Within r2SCAN, the (211) surface of Fe3Ge (Pm-3m) is found to have a surface energy of 1.99 J/m2.

Ti2Ba2Si2O (#139) was studied in r2SCAN, where its density equals 4.03 g/cm³, its energy above competing phases equals 133 meV/atom, its cohesive energy equals 4.84 eV/atom and its states at Fermi level equals 0.53 per eV per atom.